| compound | space group | system | theory | remark | result |
|---|---|---|---|---|---|
| InAs | - | gold atom occupying an indium lattice site (Au_In), 1 of 16 replaced | WC | doubtful: it includes the strain energy of another functional's geometry | substitution energy 1.24 eV |
| Ba₂VN₃ | Cmcm | neutral vacancy on the barium sublattice (v_Ba), calculated in a cell of 36 atoms | r²SCAN+rVV10 | - | net spin moment of the cell 2 μB; largest spin moment on one atom 0.341 μB |
| Be₂SSe | P4̄m2 | arsenic atom occupying a sulfur lattice site (As_S), 6.25% As-doped | PBEsol0 | - | calculated widest gap near the Fermi level 1.956 eV; calculated gap between filled and empty levels 1.533 eV; net spin moment of the cell 1 μB; largest spin moment on one atom 0.281 μB |
| ScGe2 | C2/c | - | PBEsol | - | density of states within about 0.4 eV of the Fermi level 0.398 states/eV per atom |
| Ca₂ZnNAs (010) surface | P2₁/m | 3.8 Å thick layer | PBEsol | - | electron affinity 2.31 eV |
| SrAl4O7 | C2/c | Cu substituting for Al (site 2 of 2), 1 in 16 | HSE06 | - | lattice constant a 13.13 Å; lattice constant b 9.041 Å; lattice constant c 5.553 Å; mean distance from the doped site to its 4 nearest neighbours 1.851 Å; change in volume per atom 0.677 % |
| Pd₃Zn₂Al₂ | R3̄m | - | r2SCAN | - | volume 15.2 Å³ per atom |
| rocksalt HfC | Fm3̄m | platinum atom occupying a hafnium lattice site (Pt_Hf), 1 of 16 replaced | optB88-vdW | - | density of states within about 0.4 eV of the Fermi level 0.145 states/eV per atom |
| CdZn₅SSe₅ | Cm | neutral vacancy on the zinc sublattice (V_Zn) (site 4 of 5), calculated in a cell of 36 atoms | r2SCAN | - | mean outward shift of the defect site's first shell of neighbours -0.072 Å; largest shift of a host atom 0.157 Å |
| In4PAs3 | Pmn21 | neutral As vacancy (site 1 of 3), 32-atom cell, from the pure elements | HSE06 | doubtful: it includes the strain energy of another functional's geometry | defect formation energy 3.02 eV |
| CdHg₃Te₄ | Pmn2₁ | - | r2SCAN | - | lattice constant a 9.287 Å; lattice constant b 8.033 Å; lattice constant c 7.625 Å; density 7.149 g/cm³; mean distance to the nearest neighbour 2.844 Å; mean distance from Cd to its 4 nearest neighbours 2.843 Å |
| W₂Mo₃S₂Se₈ | Cm | atomically thin sheet, 1-layer-thick film | HSE12s | - | calculated band gap 1.85 eV |
| YNiSiN (100) surface | P4/nmm | 9.0 Å thick layer | PBEsol | - | work function 3.63 eV |
| Ti6CoCu5 | Cmm2 | - | MACE-MPA-0 (machine-learned potential) | - | lowest optical phonon at the zone centre (negative if imaginary) 51.98 cm⁻¹ |
| LaYRuCu (110) surface | F4̄3m | 12.2 Å thick layer | r²SCAN+SOC | - | density of states within about 0.2 eV of the Fermi level 0.598 states/eV per atom |
| Sc₃MnS₆ | R3 | yttrium atom occupying a scandium lattice site (Y_Sc) (site 1 of 3), 1 of 9 replaced | r²SCAN+rVV10 | - | density of states within about 0.4 eV of the Fermi level 0.254 states/eV per atom; spin polarisation near the Fermi level 98.53 %; net spin moment of the cell 12 μB; largest spin moment on one atom 4.046 μB |